Simulation summary

pair of neutral Li and Zr atoms in vacuum, lowest electronic state found, relative to the separate atoms / scalar-relativistic ωB97M-V (remark: not checked against measurements) / interaction energy (0.1 Å apart): 8293.5 eV / interaction energy (0.125 Å apart): 5736.6 eV / interaction energy (0.15 Å apart): 4150.4 eV / interaction energy (0.2 Å apart): 2406.9 eV / interaction energy (0.25 Å apart): 1554.4 eV / interaction energy (0.3 Å apart): 1076.8 eV
a free-standing (101) film of 7 cation layers cut from monoclinic (P21/c) HfO2, bare / one-shot HSE06 on r²SCAN+rVV10 orbitals and geometries (remark: this method missed its lab check; the k-mesh can miss a band edge) / ionisation energy (from the bulk band edge, mean of both faces): 7.09 eV
cleavage of iodine from surface-bound SiBrI$_{3}$, with SiBrI$_{2}$ and I both staying adsorbed, on tetragonal WSi$_{2}$(112) terminated by silicon / harmonic transition-state theory on RPBE//rev-vdW-DF2 / log10 of the backward rate constant in s⁻¹ (300 °C, per site at unit coverages): 9.5 / log10 of the reaction probability per collision from the gas (300 °C): 0.0
nitrided SiO$_{2}$ on (001) silicon, Si atom (bonded to 3 Si at 2.30 to 2.41 Å; 0.0 Å from the defect's centre; 1.0 Å into the Si from the interface) at a Si dangling bond (backed by three Si, a centre of the Pb family) (charge -1; 1.0 Å into the Si from the interface) in a stack / r²SCAN ΔSCF on HSE06 geometries (remark: atoms' shifts narrowly missed their lab check; one small model of the interface; the frozen core made Si's shifts 12% too large in test molecules) / core-level Si 2p binding-energy shift (relative to the same atom without the defect): -1.55 eV